| compound | space group | theory | remark | result |
|---|---|---|---|---|
| Sc5InGaN7 | R3m, No. 160 | DFT (PBEsol) | - | elastic stiffness constant C13 101.9 GPa; elastic stiffness constant C33 410.7 GPa; elastic stiffness constant C44 104.8 GPa; Poisson's ratio (Hill) 0.253; polycrystalline P-wave velocity 8.313 km s⁻¹; transverse acoustic velocity vT in polycrystalline form 4.782 km s⁻¹ |
| Ga4PAs2Sb | P-4m2, No. 115 | DFT (PBEsol) | - | elastic stiffness constant C13 48.16 GPa; elastic stiffness constant C33 104.7 GPa; elastic stiffness constant C44 50.57 GPa; Poisson's ratio (Hill) 0.247; empirically estimated Vickers hardness 6.200 GPa; polycrystalline P-wave velocity 4.866 km s⁻¹ |
| YInN2 | I41/amd, No. 141 | DFT (PBEsol) | - | elastic stiffness constant C13 124.5 GPa; elastic stiffness constant C33 315.2 GPa; elastic stiffness constant C44 112.1 GPa; Poisson's ratio (Hill) 0.257; polycrystalline P-wave velocity 6.481 km s⁻¹; transverse acoustic velocity vT in polycrystalline form 3.704 km s⁻¹ |
| PdAuNiSn | P3m1, No. 156 | DFT (PBEsol) | - | elastic stiffness constant C13 95.81 GPa; elastic stiffness constant C33 223.6 GPa; elastic stiffness constant C44 30.35 GPa; direction-averaged ωp 4.758 eV; intraband plasma frequency ωp (E ∥ ab) 4.999 eV; c-axis Drude plasma frequency 4.236 eV |
| LiLaTe2 | R-3m | DFT (PBEsol) | - | elastic stiffness constant C13 21.78 GPa; elastic stiffness constant C33 46.75 GPa; elastic stiffness constant C44 14.72 GPa; Poisson's ratio (Hill) 0.285; polycrystalline P-wave velocity 3.171 km s⁻¹; transverse acoustic velocity vT in polycrystalline form 1.740 km s⁻¹ |
| Y3Co2Zn | P4/mmm, No. 123 | DFT (PBEsol) | - | elastic stiffness constant C13 54.57 GPa; elastic stiffness constant C33 128.2 GPa; elastic stiffness constant C44 35.88 GPa; highest spin moment of any atom 0.567 μ_B; Poisson's ratio (Hill) 0.292; polycrystalline P-wave velocity 4.577 km s⁻¹ |
| Mg3Zn4S7 | R3m, No. 160 | DFT (PBEsol) | - | elastic stiffness constant C13 42.88 GPa; elastic stiffness constant C33 123.4 GPa; elastic stiffness constant C44 19.14 GPa; Poisson's ratio (Hill) 0.337; polycrystalline P-wave velocity 5.615 km s⁻¹; transverse acoustic velocity vT in polycrystalline form 2.783 km s⁻¹ |
| Ca4TeSe3 | R-3m, No. 166 | DFT (PBEsol) | - | elastic stiffness constant C13 32.30 GPa; elastic stiffness constant C33 81.75 GPa; elastic stiffness constant C44 39.51 GPa; Poisson's ratio (Hill) 0.230; polycrystalline P-wave velocity 4.732 km s⁻¹; transverse acoustic velocity vT in polycrystalline form 2.802 km s⁻¹ |
| SrAuP | P-6m2, No. 187 | DFT (PBEsol) | - | elastic stiffness constant C13 34.99 GPa; elastic stiffness constant C33 97.99 GPa; elastic stiffness constant C44 32.64 GPa; Poisson's ratio (Hill) 0.275; polycrystalline P-wave velocity 4.039 km s⁻¹; transverse acoustic velocity vT in polycrystalline form 2.250 km s⁻¹ |
| Cs4H3F | I4/mmm, No. 139 | DFT (PBEsol) | - | elastic stiffness constant C13 3.82 GPa; elastic stiffness constant C33 30.10 GPa; elastic stiffness constant C44 6.07 GPa; Poisson's ratio (Hill) 0.230; polycrystalline P-wave velocity 2.449 km s⁻¹; transverse acoustic velocity vT in polycrystalline form 1.451 km s⁻¹ |
| Hf2Mn2Al3 | P6/mmm, No. 191 | DFT (PBEsol) | not the ground state | elastic stiffness constant C13 46.97 GPa; elastic stiffness constant C33 286.5 GPa; elastic stiffness constant C44 76.92 GPa; maximum zone-centre vibrational frequency of the computational cell 561.9 cm⁻¹; highest spin moment of any atom 2.421 μ_B; Poisson's ratio (Hill) 0.230 |
| Hf2MoSb | P4/mmm | DFT (PBEsol) | - | elastic stiffness constant C13 99.33 GPa; elastic stiffness constant C33 243.3 GPa; elastic stiffness constant C44 67.00 GPa; direction-averaged ωp 4.696 eV; intraband plasma frequency ωp (E ∥ ab) 4.192 eV; c-axis Drude plasma frequency 5.570 eV |